Simulation summary

LiY6Al5 in Cmmm was studied in r2SCAN meta-GGA, where its colour CIELAB (L*) equals 81, its colour CIELAB (a*) equals 0.00, its colour CIELAB (b*) equals 3 and its colour CIELAB (C*) equals 3.
Within r2SCAN meta-GGA, Y3MgN in Cmmm is found to have a colour CIELAB (L*) of 75, a colour CIELAB (a*) of -3, a colour CIELAB (b*) of 1 and a colour CIELAB (C*) of 4.
La1 Ni4 Zn8 in I4/mmm was studied in r2SCAN meta-GGA, where its colour CIELAB (L*) equals 80, its colour CIELAB (a*) equals 1, its colour CIELAB (b*) equals 1 and its colour CIELAB (C*) equals 1.
Within r2SCAN meta-GGA, Y3Cu2Al4 in C2/m is found to have a colour CIELAB (L*) of 74, a colour CIELAB (a*) of 5, a colour CIELAB (b*) of 7 and a colour CIELAB (C*) of 9.
Ag2 As1 Se4 Tl1 in I222 was studied in r2SCAN+rVV10, where its colour CIELAB (L*) equals 64, its colour CIELAB (a*) equals 0.00, its colour CIELAB (b*) equals -1 and its colour CIELAB (C*) equals 1.
Rh2 Sc1 Zn1 in P4/mmm was studied in r2SCAN meta-GGA, where its colour CIELAB (L*) equals 76, its colour CIELAB (a*) equals 0.00, its colour CIELAB (b*) equals 8 and its colour CIELAB (C*) equals 8.
Within r2SCAN meta-GGA, MnRhSn in P63/mmc is found to have a colour CIELAB (L*) of 75, a colour CIELAB (a*) of 2, a colour CIELAB (b*) of 7 and a colour CIELAB (C*) of 7.
Sc3AgAl2 in P4/mmm was studied in r2SCAN meta-GGA, where its colour CIELAB (L*) equals 81, its colour CIELAB (a*) equals -2, its colour CIELAB (b*) equals 7 and its colour CIELAB (C*) equals 7.